First-principles data

r2SCAN ΔSCF on r2SCAN+rVV10 geometries gives a surface Si atom (bonded to 3 Si, and to Hf of the adsorbate; 0.2 Å below the adsorbate-free surface's top heavy atom; one of 2 alike) beside reacted HfCl4 (split into Cl2Hf (on Si) and 2 × Cl (on Si)) on clean Si(100)-p(2×2) surface with asymmetric dimers (adsorbate coverage of 0.85 per nm²) (remark: its lab check passed, but had no case like this; other products may be lower) a Si 2p3/2 BE (vs. E_vac of the adsorbate-free surface, one-point calibration to experiment) of 103.93 eV, a Si 2p3/2 core-level shift with respect to the substrate line of -0.32 eV, an initial-state contribution to the Si 2p3/2 core-level shift relative to the substrate peak of -0.33 eV and a relaxation contribution to the Si 2p3/2 chemical shift with respect to the substrate peak of 0.01 eV.